First-principles data

GGA-PBEsol run on NaTaOCl4, point defect V_Ta⁰ in a sheet, 28-atom supercell, elemental reference states finished: defect formation energy = 12.24 eV